Compound; Space group; Method; E_f [eV per atom]; experiment
manganese distannide; I4/mcm, #140; optB86b-vdW; -0.01; formation enthalpy -27.4 kJ/mol, or -0.0947 eV/atom (tetragonal, 298 K)